DFT results

At the hybrid DFT (HSE06) level, Mo in an interstitial position in m-hafnium(IV) oxide (spin magnetic moments of 1 and 0 μB in charge states -1 and -2, respectively) (remark: the carrier changes its orbital on the way; such barriers missed their lab check, and real ones can be far lower) shows a height of the crossing point above the initial-state minimum in the configuration coordinate diagram, electron capture at q = -1 of 0.09 eV and a nonradiative electron capture barrier in the Marcus approximation, charge state -1 before capture of 0.06 eV.